Computed values

non-crystalline InGaZnO4, O atom (bonded to 2 In and 1 Ga; 2.82 Å from the defect) at interstitial H (charge -1; as H on metal; nearest metals Ga at 1.9 Å, In at 1.9 Å, Ga at 3.2 Å, Ga at 3.2 Å and Ga at 3.4 Å) by LAK on r2SCAN geometries (remark: such values missed their lab check; a learned potential made the glass; usually not the lowest form at this charge; includes a lasting rearrangement of the glass) => ¹⁷O quadrupole coupling C_Q (eQV_zz/h) 4.58 MHz
atomic O adsorbed on α-cristobalite SiO2(101) with 4.9 single silanols per nm², θ = 0.61 nm⁻² by HSE06-D3//r2SCAN+rVV10 (remark: the same calculation in r2SCAN+rVV10 missed its lab check; at best metastable, as a reacted form is lower in r2SCAN+rVV10; a bond of the surface opens) => energy of adsorption, negative when adsorption is favorable -0.95 eV, adsorption energy referenced to half a gas-phase O2 molecule 1.76 eV